Calculated properties

With time-dependent LDA, we obtain for cubic K2SCl6 (Fm-3m) a main peak of electron energy loss by TDDFT of 23.9 eV.

Calculations on rhombohedral MgAl2S4 (magnesium thioaluminate) (R-3m) with time-dependent r2SCAN yield a main peak of electron energy loss by TDDFT of 18.5 eV.

With time-dependent LDA, we obtain for rhombohedral hafnium tantalum nitride (HfTa4N3) (R-3m) a main peak of electron energy loss by TDDFT of 23.1 eV.

Calculations on cubic HfIr6Ga intermetallic (Fm-3m) with time-dependent LDA yield a main peak of electron energy loss by TDDFT of 29.5 eV.

Calculations on WRe2Al (Fm-3m) with time-dependent r2SCAN yield a main peak of electron energy loss by TDDFT of 25.5 eV.

Calculations on cubic osmium aluminum silicide (Os2AlSi) (Fm-3m) with time-dependent LDA yield a main peak of electron energy loss by TDDFT of 24.9 eV.

With time-dependent LDA, we obtain for rock-salt ZrS (Fm-3m) a main peak of electron energy loss by TDDFT of 21.3 eV.

Calculations on monoclinic tantalum molybdenum rhodium silicide (Ta3Mo2Rh3Si4) (Pm) with time-dependent LDA yield a main peak of electron energy loss by TDDFT of 22.8 eV.

Calculations on magnesium aluminium oxide spinel with time-dependent r2SCAN yield a main peak of electron energy loss by TDDFT of 24.9 eV.

With time-dependent LDA, we obtain for trigonal lithium uranium chloride (Li2UCl6) (P-31m) a main peak of electron energy loss by TDDFT of 20.6 eV.

Calculations on tetragonal potassium aluminum sulfide (KAlS2) (I4/mcm) with time-dependent LDA yield a main peak of electron energy loss by TDDFT of 17.7 eV.

With time-dependent LDA, we obtain for orthorhombic tungsten ruthenium boride (WRu3B8) (Pmm2) a main peak of electron energy loss by TDDFT of 27.1 eV.